Calculated properties

1. Hf3Au4 (I4/mmm): r²SCAN ω$_{p}$ 3.86 eV, Fermi-surface rms average of v$_{F}$ 5.58 ×10⁵ m/s, ρ·λ 19.5 ×10⁻¹⁶ Ω m², smallest principal plasma frequency 2.30 eV, maximum plasma frequency 4.44 eV, resistivity × MFP along the best axis 14.7 ×10⁻¹⁶ Ω m²
2. Pt2FeCr (I-4m2): r²SCAN ω$_{p}$ 4.25 eV, Fermi-surface rms average of v$_{F}$ 3.96 ×10⁵ m/s, ρ·λ 12.9 ×10⁻¹⁶ Ω m², smallest principal plasma frequency 3.58 eV, maximum plasma frequency 5.35 eV, resistivity × MFP along the best axis 8.78 ×10⁻¹⁶ Ω m²